Simulation summary

sphalerite-structure AlN:(In,Y) with 12.5 at.% In and 12.5 at.% Y relative to all cations, no applied stress, one SQS realization with cell contents Al36In6Y6N48 | r²SCAN+rVV10 | mean Bader charge of Al: 2.48 e | mean Bader charge of Y: 1.96 e | mean Bader charge of In: 1.48 e | mean Bader charge of N: -2.29 e
the aqueous cleavage of the Si-C bond of Si(OH)3-CH3 (a cluster model of a low-k organosilicate) by HF2⁻, 2 further explicit waters, etchant at 1 mol/L, associative path | DLPNO-CCSD(T)/CBS//B3LYP-D4 plus ωB97M-V/SMD solvation (remark: this method missed its lab check) | Gibbs energy of the reactant complex relative to the separated reactants (25 °C): 7.6 kJ/mol | Gibbs energy of the first transition state relative to the separated reactants (Si-F forms, 25 °C): 55.7 kJ/mol | Gibbs energy of the intermediate relative to the separated reactants (adduct, 25 °C): 43.4 kJ/mol | Gibbs energy of the second transition state relative to the separated reactants (Si-C breaks and H transfer, 25 °C): 154.6 kJ/mol | Gibbs energy of the product complex relative to the separated reactants (25 °C): -94.9 kJ/mol
wurtzite AlN, V_Al–Ga_Al pair, M_tot = 2 μ_B at q = -1, M_tot = 1 μ_B at q = -2 | DD-r²SCAN (remark: such barriers missed their lab check, and real ones can be far lower) | Marcus capture barrier (hole capture at charge -2): 1.36 eV
F at an interstitial site in amorphous In-Zn oxide (In:Zn = 1:1 at. ratio), mean value over the sites | HISS + transition-state theory with r²SCAN prefactors (remark: a learned potential made the glass; not checked against measurements; a lower hop is often missed; one hop doesn't show how mobile it is; leaves out hops that are too fast for the theory, which lowers the mean) | log10 of the lowest-barrier hop's rate per second (charge -1, F moves to another place, at 100 °C): -2.1 | log10 of the lowest-barrier hop's rate per second (charge -1, F moves to another place, at 250 °C): 2.1 | log10 of the lowest-barrier hop's rate per second (charge -1, F moves to another place, at 400 °C): 4.4
a-InZnO (In:Zn = 2:1), O atom (neighbours Zn at 1.96 Å (which has 5 O), In at 2.12 Å (6 O), In at 2.17 Å (6 O), In at 2.42 Å (6 O)), defect-free, melt-quenched sample 8, broadened by 1 eV, energy scale aligned to the experimental peak of ZnO | LAK with a full core hole on r²SCAN geometries (remark: not checked against measurements; a learned potential made the glass) | peak cross-section of the O K-edge absorption (1st of 4 peaks): 0.92 Mb | peak cross-section of the O K-edge absorption (2nd of 4 peaks): 0.55 Mb | peak cross-section of the O K-edge absorption (3rd of 4 peaks): 0.88 Mb | peak cross-section of the O K-edge absorption (4th of 4 peaks): 0.41 Mb
monoclinic Al7BN8 [Cm, No. 8], Cr_Al, ordered alloy, Wyckoff 4b, NN: 4 N, d_avg = 1.90 Å, growth limit of lowest defect formation energy, Δμ(Cr) = 0 eV, Δμ(Al) = -1.51 eV vs. elements | r²SCAN with HSE06 band edges (remark: the host itself is unstable; the chemical potentials are unsure; an unsure finite-size correction; not checked against measurements) | formation energy with Fermi level at valence band top (charge +3): -3.38 eV | formation energy with Fermi level at valence band top (charge -3): 14.71 eV
reaction of H3PO4 with AlCl2(H2O)–AsH2 (model compound for AlAs) that cleaves the Al–As linkage in aqueous solution, 1 M etchant, 3 more waters treated explicitly, bond from the metal to the incoming group forms first | ωB97M-V/SMD//B3LYP-D4 (remark: this method missed its lab check; the metal has fewer neighbors than in many solids, so may react far more easily than its film; the metal may hold too few waters; ωB97M-V's barriers on metals are below measured ones) | gas-phase electronic part of the Gibbs energy barrier at 25 °C: 52.3 kJ/mol | continuum solvation part of the Gibbs energy barrier at 25 °C: -11.8 kJ/mol | zero-point part of the Gibbs energy barrier at 25 °C: 5.4 kJ/mol | thermal enthalpy part of the Gibbs energy barrier at 25 °C: -3.7 kJ/mol | entropic (-TΔS) part of the Gibbs energy barrier at 25 °C: 9.0 kJ/mol
fluorine-terminated (110) face of rutile TiO2 with 5.2 bridging and 5.2 singly coordinated F per nm², etch step *TiF + *O + HF(g) + H2O(g) → *TiF-F + *O-H + H2O(g) (HF splitting its H-F bond over TiF and O, with H2O as the proton's relay), 1.15 nm² surface cell | r²SCAN+rVV10 (remark: not checked against measurements; a better way to the gas may need less; a higher saddle may lie on the way; sensitive to the slab's thickness; the saddle covers only a later part of the step; the surface is metastable, as it has a lower form) | overall barrier (largest rise from any state to a later one, desorption included): 1.50 eV
ZrO2 (Pca2₁) doped with Ti at 12.5% of the cation sublattice, uniform cation-plane-crossing switching path through Pbcm (oxygen crosses), (111) film, ε_biax = +2%, one quasirandom Zr28Ti4O64 cell | DFT (LDA) (remark: the same calculation in r2SCAN+rVV10 missed its lab check; the polar phase is strongly distorted; real films switch at far lower fields) | intrinsic coercive field from the path's steepest slope (forward): 12.8 MV/cm | intrinsic coercive field from the path's steepest slope (backward): 14.4 MV/cm
free-standing (101) slab of tetragonal (P42/nmc) ZrO2 with 6 cation layers, 3.6 × 3.6 × 5.2 Å cell setting, adsorbate-free, 2 Zr-site In dopant(s) and 1 vacant O site(s) per 45 Å² cell, dopants at mid-thickness | r²SCAN on r²SCAN+rVV10 geometries (remark: not checked against measurements; the doped film is only metastable; includes a rearrangement of a face) | solution energy (taking up bixbyite In2O3 and giving off monoclinic ZrO2): 0.664 eV per In | magnitude of the change on doping in the vacuum-level step: 0.32 eV
Q³ α-cristobalite SiO2(101) surface (4.9 SiOH nm⁻²), band of the Si-O stretch of O bonded to Ga and Si (one mode per cell) at the reacting site after the step O-SiMe3* + GaMe3 → O-GaMe2* + SiMe4 (earlier: SiMe3(NMe2) binds at O-H and loses NMe2 as HNMe2), cell area 1.6 nm² | r²SCAN+rVV10 (remark: such values missed their lab check in r2SCAN+rVV10; the product may have lower forms) | harmonic wavenumber: 1026 cm-1 | harmonic wavenumber with D in place of H: 1026 cm-1
reaction AlCpCl* → Al(Cp)* + Cl* on Al-terminated D023-ZrAl3(110) | r²SCAN+rVV10//rev-vdW-DF2 (remark: the same calculation in rev-vdW-DF2 missed its lab check) | activation barrier from the adsorbed reactant: 0.16 eV